Calculated properties

## MgHgS2 [Cm, No. 8], (010) surface plane, 6.2 Å thick layer
SCAN+rVV10 results
theoretical direct gap E_g,dir: 2.172 eV

## AuAgIn2Te4 [Fmm2, No. 42]
PBEsol+D3(BJ) results
theoretical band-gap energy: 0.00 eV

## Rb2NiBr4Cl2 [I4/mmm], (101) surface, 17.3 Å film
DFT-r2SCAN results
specific surface energy: 0.10 J/m2

## HfTi2Fe3Ir3Ga3 [Imm2]
DFT-PBEsol results
formation energy: -0.63 eV/atom

## Pt6Ge3Si [C2/m, No. 12], point defect Pd_Pt (next to 3 Ge, 5 Pt and 2 Si), sublattice concentration 1/18
r2SCAN+SOC results
density of states N(E) averaged over approximately E_F ± 0.4 eV: 0.342 states/eV per atom

## MgNi2In4 [R-3m, No. 166]
PET-OMat-S (machine-learned potential) results
formation energy: -0.10 eV/atom

## Ca3InN3 [Cmcm, No. 63], neutral point defect V_Ca (site 2 of 2), simulation box of 28 atoms
DFT-HSE06 results
theoretical energy separation between the highest filled and lowest empty states: 0.000 eV
total magnetic moment per cell: 2 μB
largest single-site spin moment (m_max): 0.421 μB

## Hf3Al2, (100) film, about 11 Å thick, with Sn for the outermost Al
DFT-PBEsol results
mean distance to the closest neighbouring atom: 2.789 Å
thickness between the outermost atoms: 10.28 Å
substituent–host nearest-neighbor distance in the film: 2.855 Å

## FeCoNi2 [P-3m1, No. 164]
DFT-PBEsol results
elastic stiffness constant C12: 171.4 GPa
elastic stiffness constant C13: 122.9 GPa
elastic stiffness constant C33: 425.8 GPa
elastic stiffness constant C44: 80.29 GPa
largest single-site spin moment (m_max): 2.434 μB
Poisson's ratio (Voigt–Reuss–Hill average): 0.312

## SrTcO3 [C2/m, No. 12], (100) surface plane, 6.1 Å thick layer
DFT-HSE06 results
theoretical direct gap E_g,dir: 1.899 eV

## Ti2VC [P63/mmc], (11-20) surface, 5.9 Å film
DFT-HSE06 results
theoretical band-gap energy: 0.00 eV

## M'-yttrium orthotantalate [P2/c, No. 13], point defect Bi_Ta, sublattice concentration 1/4
TM results
remark: doubtful: it includes the strain energy of another functional's geometry
substitution energy E_sub: 7.28 eV

## Sr3SSe2 [P-3m1], neutral S interstitial, 24-atom cell, from the pure elements
DFT-HSE06 results
defect formation enthalpy ΔH_f: 1.35 eV

## Y6In5Ga [C2/m, No. 12], neutral point defect V_Y (next to 2 Ga, 6 In and 6 Y), simulation box of 36 atoms
DFT-HSE06 results
density of states N(E) averaged over approximately E_F ± 0.4 eV: 0.448 states/eV per atom

## MgScGa [P-62m, No. 189], (10-10) surface plane, 6.0 Å thick layer
SG4 results
density of states N(E) averaged over approximately E_F ± 0.2 eV: 1.051 states/eV per atom

## fluorite-type PtIn2, (311) surface plane, 9.6 Å thick layer
HSE12 results
work function Φ: 4.38 eV

## LaSc5Zn4, (101)-oriented film, around 10 Å in thickness, indices relative to the ordered structure's axes, outermost Sc exchanged for Zr
DFT-r2SCAN results
work function Φ: 3.66 eV

## GaB3N4 [P-43m, No. 215]
MACE-MPA-0+D3(BJ) (machine-learned potential) results
cell volume per atom: 7.1 Å^3/atom

## scheelite-type ScVO4 [I41/a], Lu substituting for V, 1 in 8
DFT-r2SCAN results
total magnetic moment per cell: 2 μB
largest single-site spin moment (m_max): 0.309 μB

## PtGeSb [P21/c, No. 14]
DFT-r2SCAN results
cell volume per atom: 20.6 Å^3/atom

## IrRh2Zn [I-4m2]
DFT-PBEsol results
elastic stiffness constant C13: 211.0 GPa
elastic stiffness constant C33: 367.7 GPa
elastic stiffness constant C44: 154.6 GPa
Poisson's ratio (Voigt–Reuss–Hill average): 0.310
aggregate compressional wave velocity V_P: 5.434 km/s
v_t (polycrystal): 2.850 km/s

## Zn3Al2Se6 [R3, No. 146]
DFT-r2SCAN results
formation energy: -0.92 eV/atom

## PdAgZn2 [Fm-3m], Pt substituting for Pd, 1 in 8
SOGGA results
remark: doubtful: it includes the strain energy of another functional's geometry
substitution energy E_sub: -0.03 eV

## MgLaPt2Al2 [P-3m1, No. 164], (11-20) surface plane, 8.8 Å thick layer
DFT-PBEsol results
specific surface energy: 1.33 J/m2

## zinc gallium oxide spinel
DD-RSH-CAM results
theoretical maximum bandgap in the neighbourhood of the Fermi energy: 6.058 eV
theoretical energy separation between the highest filled and lowest empty states: 6.058 eV

## 2H-tungsten(IV) selenide, point defect Lu_W, sublattice concentration 1/8
rVV10 results
remark: doubtful
substitution energy E_sub: -0.20 eV

## BaBePH [P3m1, No. 156]
DFT-HSE06 results
cell volume per atom: 17.2 Å^3/atom

## FeIr5In4 [P4/mmm, No. 123]
DFT-PBEsol results
remark: without LO-TO splitting
maximum zone-center phonon frequency (no LO-TO splitting): 249 cm⁻¹

## Cu2NiSiO5 [C2/m], neutral Ni-on-Cu antisite (4-fold site), 36-atom cell
DFT-HSE06 results
remark: doubtful
theoretical maximum bandgap in the neighbourhood of the Fermi energy: 3.014 eV
theoretical energy separation between the highest filled and lowest empty states: 3.014 eV
total magnetic moment per cell: 13 μB
largest single-site spin moment (m_max): 1.735 μB

## TiTaFeCo [F-43m, No. 216], (110) surface plane, 8.4 Å thick layer
DFT-PBEsol results
density of states N(E) averaged over approximately E_F ± 0.2 eV: 0.822 states/eV per atom
spin polarization around the Fermi energy: 24.95 %
largest single-site spin moment (m_max): 0.852 μB

## EuRu2As2 [I4/mmm, No. 139], (101) surface plane, 7.7 Å thick layer
DFT-HSE06 results
work function Φ: 4.74 eV

## GaSb (gallium(III) antimonide), point defect W_Ga, sublattice concentration 1/16
DFT-r2SCAN results
remark: doubtful: a missing or small moment may come from starting with too little spin, or none
substitution energy E_sub: 4.01 eV